Calculated properties

According to r2SCAN, AgCu$_7$ in Cmmm has a plasma frequency of 8.60 eV, a rms Fermi velocity of 11.0 ×10⁵ m/s, a resistivity times mean free path of 7.50 ×10⁻¹⁶ Ω m², a lowest plasma frequency of 8.54 eV, a highest plasma frequency of 8.72 eV and a resistivity times mean free path along best axis of 7.35 ×10⁻¹⁶ Ω m².

According to HSE06, C$_{28}$H$_{22}$CuN$_8$O$_6$ in P-1 has a theoretical band gap of 3.22 eV.

At the r2SCAN level, Ti$_4$ON in I4$_1$md shows a mean interband ε2 from 800 to 2500 nm of 26.

According to HSE06, HfCoLa$_2$O$_6$ in P2$_1$/c has a theoretical band gap of 4.50 eV.

According to r²SCAN+U, Np$_3$GdK$_4$O$_{12}$ in C2/m has a density of 6.42 g/cm³.

According to r²SCAN+rVV10, C$_4$H$_{14}$O$_6$P$_2$Sn in P2$_1$/c has an electron density of states mass of 2.8 m_e, an effective density of conduction states at 300 K of 1.2e+20 per cm³, a distance to the next conduction band of 0.00 eV, a hole mass of 6.7 m_e, a hole density of states mass of 9.2 m_e and an effective density of valence states at 300 K of 7.1e+20 per cm³.

According to r²SCAN+rVV10, BSe in P-3m1 has an electron mass (in the ab plane) of 0.33 m_e and an electron mass (along c) of 0.46 m_e.

At the r²SCAN+rVV10 level, C$_4$H$_2$Cl$_2$O$_3$ in P-1 shows a theoretical band gap of 3.71 eV.

According to r²SCAN+rVV10, Bi2CdSe4 in C2/m has a theoretical least direct gap with spin-orbit coupling of 0.99 eV.

According to r2SCAN, CuPd$_4$La$_2$Ge$_3$ in P-4m2 has a states at the Fermi level per eV per atom of its element (La 5d) of 0.72, a states at the Fermi level per eV per atom of its element (La 4f) of 0.085, a states at the Fermi level per eV per atom of its element (Pd 4d) of 0.29, a states at the Fermi level per eV per atom of its element (Cu 3d) of 0.14, a states at the Fermi level per eV per atom of its element (Ge 4s) of 0.045 and a states at the Fermi level per eV per atom of its element (Ge 4p) of 0.56.

At the r²SCAN+U level, NpSrLi$_2$Cl$_8$ in P2/m shows an energy above hull of 47 meV/atom and a density of 3.15 g/cm³.

According to r²SCAN+U, clinopyroxene MnCaGe$_2$O$_6$ has an elastic constant (C44) of 52.6 GPa, an elastic constant (C55) of 34.7 GPa, an elastic constant (C66) of 53.4 GPa, an elastic constant (C15) of 17.5 GPa, an elastic constant (C25) of 3.3 GPa and an elastic constant (C35) of 17.6 GPa.

At the r²SCAN+U level, TiNiF$_6$ in Fm-3m shows a gap slope with pressure of -26.9 meV/GPa, a theoretical gap slope with log volume of 2.65 eV, a theoretical least direct gap slope with log volume of 2.65 eV, a log moment slope with log volume of 0.00 and a hydrostatic bulk modulus of 98.3 GPa.

At the r²SCAN+rVV10 level, Mg$_2$LiRbCl$_6$ in C2/c shows a nearest neighbours (Mg–Cl) of 2.31 Å, a nearest neighbours (Li–Cl) of 2.32 Å and a nearest neighbours (Rb–Cl) of 3.15 Å.

At the r2SCAN level, ordered CuTe$_{0.5}$S$_{0.5}$ in R3m shows a nearest neighbours (Cu–S) of 2.19 Å and a nearest neighbours (Cu–Te) of 2.53 Å.

At the r2SCAN level, MgRu2B2 in P4/mbm shows a reflectance (450 nm) of 40 %, a reflectance (550 nm) of 52 %, a reflectance (633 nm) of 55 % and a reflectance (650 nm) of 56 %.